Computed values

AuAl(0001) surface in P6_3/mcm, #193, thickness t = 9.5 Å
functional: optB88-vdW
remark: doubtful: it includes the strain energy of another functional's geometry
surface energy per unit area: 1.00 J m⁻²

ordered AlAs0.6Sb0.4(100) surface in Imm2, #44, thickness t = 8.3 Å
functional: r2SCAN meta-GGA
calculated smallest valence-to-conduction band gap at the same k-point: 1.373 eV

Sn2SiGe3Se12 in P1, #1
functional: PET-MAD-S 1.6+D3(BJ) (machine-learned potential)
formation energy from the elements: -0.33 eV atom⁻¹

YbHg in Pm-3m
functional: HSE12s
electronic density of states near the Fermi level (within about 0.4 eV): 0.444 states/eV per atom

Li2BaSiTe4(100) surface in I-42m, #121, thickness t = 15.0 Å
functional: DFT (PBEsol)
surface energy per unit area: 0.33 J m⁻²

RuBiSb in P21/c, (010) surface, 10.2 Å film
functional: HSE12s
work function Φ: 4.62 eV

rock salt InP, Pd_In center, 1-in-16 replacement
functional: N12
electronic density of states near the Fermi level (within about 0.4 eV): 0.419 states/eV per atom

ordered AlP0.125As0.375Sb0.5 in Pm, #6
functional: r2SCAN meta-GGA
length of lattice vector a: 7.226 Å
b: 4.158 Å
lattice parameter c: 13.66 Å

Ba2SrSb2(11-20) surface in P-3m1, #164, thickness t = 8.6 Å
functional: SevenNet-0 (machine-learned potential)
surface energy per unit area: 0.32 J m⁻²

Sr4Mg3Zn2(110) surface in C2/m, #12, thickness t = 8.5 Å
functional: HSE06 hybrid DFT
calculated Eg: 0.00 eV

Ni2CuGe4(0001) surface in R-3m, #166, thickness t = 16.2 Å
functional: DFT (PBEsol)
surface energy per unit area: 1.14 J m⁻²

CaNi4Ga8 in C2/m
functional: DFT (PBEsol)
electronic density of states near the Fermi level (within about 0.4 eV): 0.367 states/eV per atom

SrBiAs in Cmcm
functional: optB88-vdW
calculated Eg: 0.00 eV

InTaO3 in C2/m, #12
functional: DFT (PBEsol)
Debye characteristic temperature from elastic data: 185.7 K

Ca2Pd3 in Cmce, #64
functional: DFT (PBEsol)
remark: without LO-TO splitting
top zone-centre optical mode: 254 cm^-1

Ni6In2N in Fm-3m, #225
functional: N12
remark: doubtful: it includes the strain energy of another functional's geometry
formation energy from the elements: -0.18 eV atom⁻¹

Cd3Zn3S5Se in P1, #1, neutral Se_i center, 24 atoms/cell
functional: PBE0
calculated largest energy gap near the Fermi level: 2.883 eV
calculated energy of the lowest unoccupied state relative to the highest occupied state: 2.883 eV

Pb7SnS4Se4 in P2/m, neutral Se vacancy, 32-atom cell, from the pure elements
functional: PET-MAD-S 1.6 (machine-learned potential)
defect formation enthalpy ΔHf: 2.61 eV

3R-MoS2 in R3m, Rh substituting for Mo, 1 in 16
functional: r²SCAN+rVV10
total magnetization of the cell: 3 Bohr magnetons
max. atomic spin moment ms: 0.606 Bohr magnetons

MgMnSe2O8 in I-4m2, #119
functional: r2SCAN meta-GGA
length of lattice vector a: 6.801 Å
lattice parameter c: 6.096 Å

CsPd2F5 in C2/c, #15, neutral Vac_F center (site 1 of 2), 32 atoms/cell
functional: r2SCAN meta-GGA
avg. 1NN radial relaxation around the defect (+ outward, − inward): -0.117 Å
maximum atomic displacement in the host lattice: 0.703 Å

NiCu3(001) surface in Pmmn, #59, thickness t = 12.9 Å
functional: EAM (force field)
surface energy per unit area: 2.23 J m⁻²

WRu2Zn in P4/mmm, #123
functional: DFT (PBEsol)
cell volume per atom: 13.9 Å³/atom

Pd7Cu4Ga in P-3m1, (10-10) surface, 3.7 Å film
functional: r2SCAN meta-GGA
electronic density of states near the Fermi level (within about 0.2 eV): 0.540 states/eV per atom

TaW4Mo5(101) surface in P4/mmm, #123, thickness t = 6.2 Å
functional: DFT (PBEsol)
work function Φ: 3.99 eV

Ir4Al2InSn3 in Pm, #6
functional: HISS
cell volume per atom: 17.8 Å³/atom

K2LiAg3V2O8 in P-4, #81
functional: optB88-vdW
remark: doubtful: it includes the strain energy of another functional's geometry
excess enthalpy over a mechanical mixture of I-42m KAg2VO4 and I-42m KLi2VO4: 2.232 meV atom⁻¹

Ce2Fe2O3S2(100) surface in I4/mmm, #139, thickness t = 5.8 Å
functional: DFT (PBEsol)
surface energy per unit area: 1.03 J m⁻²

HfNbInC in P-3m1, #164, neutral Nb_i center, 32-atom host supercell, chemical potentials taken from the elemental phases
functional: r²SCAN+SOC
remark: doubtful: it includes the strain energy of another functional's geometry
defect formation enthalpy ΔHf: 5.21 eV

GdScO3 in Pnma, #62
functional: PBEsol+SOC
max. atomic spin moment ms: 6.740 Bohr magnetons
magnitude of the largest atomic orbital magnetic moment: 0.017 Bohr magnetons

ilmenite MgTiO3, Rh_Ti center, 1-in-8 replacement
functional: r²SCAN+rVV10
remark: doubtful: it includes the strain energy of another functional's geometry
energy of substitution: 8.34 eV

PtCoO2 in R-3m, #166, Ge_Co center, 1-in-7 replacement
functional: TM
electronic density of states near the Fermi level (within about 0.4 eV): 0.395 states/eV per atom